formula	symmetry	method	remark	energy of mixing from Ba2SrPbTe4 and Ba2SrPbS4 in the P2/m structure [meV/atom]
Ba2SrPbTe2S2	P2/m	r²SCAN	doubtful: the cell and its end members may not have kept one structure	79.74